compound; symmetry; case; functional; remark; result
gas-phase reaction (CH3)2NNH2 → N(CH3)2 + NH2; -; -; rev-vdW-DF2//PBE0-D3(BJ); not checked against measurements; reaction enthalpy at 298 K 262.6 kJ/mol
amorphous SiO2 with an areal OH density of 4.1 groups/nm²; -; "reaction O-H* + O-WF5* → (O)2WF4* + HF (later ligand exchange; following O-H* + WF6 → O-WF5* + HF; the grafted W is bonded to one O of the surface), 1.45 nm² surface cell"; transition-state theory on RPBE//r²SCAN+rVV10; "r2SCAN+rVV10 missed its lab check on barriers; one patch of a glass that a learned potential made"; "log10 of the rate constant of crossing the barrier in s⁻¹ (100 °C) -8.3; log10 of the rate constant of crossing the barrier in s⁻¹ (200 °C) -4.3; log10 of the rate constant of crossing the barrier in s⁻¹ (300 °C) -1.7; log10 of the rate constant of crossing the barrier in s⁻¹ (400 °C) 0.1"
Ti grown pseudomorphically on Nb(100); -; -; rev-vdW-DF2; the same calculation in r2SCAN+rVV10 missed its lab check on wetting; "energy per atom to add monolayer 1 from the unstrained bulk metal (negative if it wets) -0.50 eV; energy per atom to add monolayer 2 from the unstrained bulk metal 0.18 eV; energy per atom to add monolayer 3 from the unstrained bulk metal 0.08 eV; change in surface energy from the first monolayer, against the bulk metal -0.74 J/m²; binding energy per atom of the first monolayer against free atoms (positive if bound) 5.88 eV; energy per atom to bury the first monolayer under the substrate's top layer 0.58 eV"
a free-standing (111) film of 5 cation layers cut from polar orthorhombic (Pca21) ZrO2; -; polar axis c, 1×2 cell, with 3 × (OH⁻ added on the positive face and H⁺ added on the negative face) per 92 Å² cell; one-shot HSE06 on r²SCAN+rVV10 orbitals and geometries; "this method missed its lab check; sensitive to the arrangement of H; the k-mesh can miss a band edge"; "ionisation energy (from the bulk band edge, polarization's positive face) 7.30 eV; ionisation energy (from the bulk band edge, polarization's negative face) 6.64 eV"
monoclinic HfO2; P2_1/c; H_{i}–H_{i} center, charge 0, C1 symmetry, local vibrational mode: the 2nd highest of 4, a rattling of H2 mixed with its rotation, which is far from harmonic; r2SCAN meta-GGA; -; "share of the mode's kinetic energy (on the other of the defect's two H) 0.96; share of the mode's kinetic energy (on one of the defect's two H) 0.03"
HfO2 + 3.12 at.% Ba (cation basis), orthorhombic Pbca, antipolar, with 1.56% of O sites empty to balance the dopant charge; -; coherent with the (001) plane of the polar phase at -2% biaxial strain, in its own most stable orientation, one SQS supercell (Hf31BaO63); r²SCAN+rVV10; not checked against measurements; "shortest edge of the pseudocubic cell 4.919 Å; middle edge of the pseudocubic cell 5.148 Å; longest edge of the pseudocubic cell 5.254 Å"
bare Mo(110) versus amorphous SiO2 with 4.1 OH per nm²; -; initial uptake of bis(ethylbenzene)molybdenum with no inhibitor, precursor at 10 Pa; transition-state theory on rev-vdW-DF2//r²SCAN+rVV10 (no better than guessing on published processes); "this method missed its lab check on sticking probabilities; first steps on ideal surfaces, not a film's selectivity; one patch of a glass that a learned potential made; the limits are for a further step that takes 1 s or no time; the slab has a lower form; this approach missed its lab check on selectivity; uptake on Mo(110) may be too high; uptake on SiO2 is rough"; "lower limit of log10 of the uptake rate on Mo(110) over that on SiO2 (150 °C) 6.5; lower limit of log10 of the uptake rate on Mo(110) over that on SiO2 (250 °C) 6.4; lower limit of log10 of the uptake rate on Mo(110) over that on SiO2 (350 °C) 6.3; upper limit of log10 of the uptake rate on Mo(110) over that on SiO2 (150 °C) 8.9; upper limit of log10 of the uptake rate on Mo(110) over that on SiO2 (250 °C) 10.9; upper limit of log10 of the uptake rate on Mo(110) over that on SiO2 (350 °C) 12.3"
4H-SiC; -; V_{Si}–N_{C} center, 4H polytype, charge -2, spin 1/2, on the hexagonal site of C and the quasi-cubic site of Si, about C1 symmetry, nucleus: Si with 4 C at 1.83 to 1.90 Å, 1.83 Å from the atom with the most spin, the lower in isotropic coupling's size of 2 such; PBEsol on HSE06 geometries; the isotropic part lacks core polarization; "isotropic ²⁹Si hyperfine coupling a 21.3 MHz; axial ²⁹Si hyperfine coupling b (A∥ = a + 2b) 0.50 MHz"